Computed values

According to DFT (LDA), wurtzite AlN with Li on 4.17% of the cation sites and V on 4.17% of the cation sites (stress-free, one quasi-random Al44Li2V2N48 cell, single domain) (remark: not checked against measurements) has a second-order elastic constant C11 of 365 GPa, a second-order elastic constant C12 of 140 GPa, a second-order elastic constant C13 of 113 GPa, a second-order elastic constant C33 of 324 GPa and a second-order elastic constant C44 of 107 GPa.

At the HISS level, F at an interstitial site in low-density amorphous InGaZnO4, ρ = 5.24 g cm⁻³ (site where it relaxes to a fluoride ion in the -1 charge state, d(F–Ga) = 2.18 Å, d(F–In) = 2.20, 2.33 Å, EF = EC, μ_F = ½E(F2)) (remark: a learned potential made the glass; not checked against measurements; one site in one model) shows a formation energy in charge state -1 of -3.40 eV.

According to r²SCAN-D4/SMD//B3LYP-D4 with no outer waters and a literature proton hydration energy, the aqueous equilibrium [Ce(NH3)(H2O)8]³⁺ ⇌ [Ce(NH3)(OH)(H2O)6]²⁺ + H2O + H⁺ (remark: the same calculation in ωB97M-V/SMD missed its lab check; the method's mean absolute error on like measurements is 4.0 log units; Ce's f orbital was held fixed, which can move it by several kJ/mol) has a pK_a at 25 °C of 7.6.

According to PBE0-D3(BJ), gaseous SiEt(NMe2)3 has a μ of 0.34 D, a highest occupied molecular orbital (HOMO) energy of -5.72 eV, a calculated H-L gap of 5.47 eV, a zero-point vibrational energy (ZPVE) of 827.1 kJ/mol, a standard-state entropy at 298 K of 554 J/(mol K) and a harmonic vibrational frequency of the most intense IR band of 1021 cm-1.

According to r²SCAN with HSE06 band edges, the H interstitial (H_{i}) in 3C-SiC (F-43m, no. 216) (chemical potentials referenced to the elemental phases) (remark: not checked against measurements) has an E_form (EF at midgap) of 1.68 eV and a q minimizing the formation energy E_f(q) at EF = Eg/2 above the VBM of 1 e.

According to LAK with a full core hole on r²SCAN geometries, an O atom (neighbours Zn at 2.00 Å (which has 4 O), Zn at 2.04 Å (4 O), Zn at 2.05 Å (4 O), In at 2.11 Å (4 O)) in a-InGaZnO (In:Ga:Zn = 4:2:3) (quenched, defect-free, sample ID 4, 1 eV broadening applied, energy calibrant: measured ZnO peak) (remark: not checked against measurements; a learned potential made the glass) has a peak absorption cross section at the oxygen K edge (1st peak out of 3) of 0.67 Mb, a X-ray absorption cross-section σ at the 2nd of 3 O K-edge peaks of 1.03 Mb and an O K-edge NEXAFS cross section at the 3rd of 3 maxima of 0.42 Mb.

At the scalar-relativistic MP2 level, an isolated neutral B–Ge atom pair (lowest state found, referenced to the free atoms) (remark: not checked against measurements) shows an interaction energy at a separation of 1.4 Å of 2.902 eV, an interaction energy at a separation of 1.5 Å of 0.482 eV and an interaction energy at a separation of 1.6 Å of -1.199 eV.

At the rev-vdW-DF2 level, Bi-substitutional Cl in freestanding ML BiOCl (remark: one charge is never the lowest in HSE06 (negative U); such values missed their lab check) shows an acceptor level (0/-1) above Ev of 1.25 eV, an acceptor level (0/-1) below Ec of 1.50 eV and a vacuum-aligned ε(0/-1) of -6.41 eV.

At the rev-vdW-DF2//r²SCAN+rVV10 level, methoxo(methyl)bis(methylcyclopentadienyl)hafnium adsorbed on a full inhibitor layer of butylphosphonic acid (bound by BuPO3H2 → PC4H10O3* + ½ H2; 5.4 per nm²) on bare Cu(111) surface (cell footprint 1.48 nm²) (remark: not checked against measurements) shows an energy change on adsorption of the intact molecule (negative if bound) of -0.50 eV.

At the PBEsol on rescaled r²SCAN geometries level, RhSi (P2_13, no. 198) shows a bulk DOS at the Fermi level of 0.132 states/(eV atom).

According to one-shot HSE06 on r²SCAN+rVV10 orbitals and geometries, a free-standing (201) film of 8 cation layers cut from antipolar orthorhombic (Pbca) HfO2 (indexed on a 10.0 × 5.2 × 5.0 Å cell, bare) (remark: not checked against measurements; the k-mesh can miss a band edge) has a VBM depth below the mean vacuum level of the two faces of 6.83 eV, a χ (mean of both faces) of 1.56 eV and a calculated band gap Eg (counting any surface states) of 5.3 eV.

At the optB88-vdW//rev-vdW-DF2 level, the reaction NbH3* → NbH2* + H* on Si-terminated NbSi2(10-12) (remark: the same calculation in rev-vdW-DF2 missed its lab check; the surface itself rearranges; no saddle, and the path may rise further) shows an Ea along the proposed path (from the adsorbed reactant) of 0.07 eV.